Calculated properties

When calcium dialuminate (C2/c) is calculated with RPBE, the formation energy per atom is -2.88 eV/atom. Experiment gives CaAl4O7 (C2/c) a formation enthalpy of -4023 kJ/mol (monoclinic).
When carlinite (thallium(I) sulfide) is calculated with r2SCAN+D3, the formation energy per atom is -0.43 eV/atom. Measurements on Tl2S (R-3) find a formation enthalpy of -97.1 kJ/mol (298 K).